Calculations on a freestanding HfO2 membrane with (010) faces and 6 cation layers, derived from the polar oIII polymorph (Pca2_1) (top and bottom surfaces each with 3 adsorbed H2O per 26 Å² cell, polar direction c) with HSE06 on r²SCAN+rVV10 geometries (remark: not checked against measurements; some molecules are loosely bound and turn easily; sensitive to the arrangement of H) yield an absolute difference in E_vac between the top and bottom surfaces of 0.04 eV and a shift in bulk-based ionization potential from the bare-slab value (averaged over both surfaces) of -1.36 eV.
With PBEsol on r²SCAN+rVV10 geometries, we obtain for an m-ZrO2 (110) slab in vacuum (P21/c, 8 cation layers) (after adsorption of 1 HCl per 39 Å² on each of the two surfaces) (remark: not checked against measurements; sensitive to the arrangement of H) an absolute difference in E_vac between the top and bottom surfaces of 0.00 eV.
With LDA on r²SCAN+rVV10 geometries, we obtain for an m-Hf0.5Zr0.5O2 (111) slab in vacuum (P21/c, 5 cation layers) (Hf/Zr in alternate layers, double-sided adsorption, 6 H2O per side, cell area 49 Å²) (remark: not checked against measurements; some molecules are loosely bound and turn easily; sensitive to the arrangement of H) an absolute difference in E_vac between the top and bottom surfaces of 0.04 eV.